Task: estimate the rSCAN result for the nickel germanide Ni$_{2}$Ge [P6$_{3}$/mmc, no. 194] (+1.6% uniaxial strain along [11-20], other dimensions held).
Answer: theoretical energy band gap 0.00 eV

Q: What does r2SCAN+rVV10 give for V4GaC2As [P-6m2]?
A: The theoretical energy band gap is 0.00 eV.